DFT results

With r2SCAN, we obtain for As3Li3MgMn4Si in P4mm, no. 99 a ΔHf of -0.56 eV atom⁻¹.